Simulation summary

mBEEF gives Li4SrAs2 (R-3m) an average electron effective mass of 0.43 mₑ.

DFT-PBEsol predicts that a neutral Ag-on-Na antisite defect (Ag_{Na}) (site 2 of 2) in Na2AgPbCl6 (R3, #146) (vs. pure elements, 30 atoms/cell) has a formation energy E_f of 2.9 eV.

DFT (r2SCAN) predicts that CoMnS3 (P21/m, #11) has a DOS within ~0.2 eV of EF of 0.350 states/eV per atom, a near-EF spin polarization of 99.89 % and a highest spin moment of any atom of 3.714 μ_B.

DFT (r2SCAN) predicts that a neutral S vacancy (V_{S}) (site 2 of 2) in Zn6S5Se (P31m, #157) (36-atom host supercell) has a mean radial displacement of the defect's first coordination shell (positive outward) of -0.230 Å and a largest displacement magnitude among host-lattice atoms of 0.611 Å.

hybrid DFT (HSE06) predicts that Ru on the Ir site (Ru_{Ir}) in Ca2Ir2GaAl (C2/c, #15) (1/8 substitution) has an energy of substitution of 1.2 eV.

DFT (r2SCAN) predicts that O substituting for F in CsReF6 (R-3) (1 in 18) has a total magnetization of the cell of 5 μ_B and a highest spin moment of any atom of 1.648 μ_B.

r²SCAN+SOC gives a (10-11)-oriented Mg3Zr2 surface (R-3m, #166) (thickness t = 11.0 Å) a theoretical energy band gap of 0.0 eV.

DFT-PBEsol predicts that a (100)-oriented V3Si2 surface (P4/mbm, #127) (thickness t = 6.3 Å) has an E_surf of 2.9 J/m2.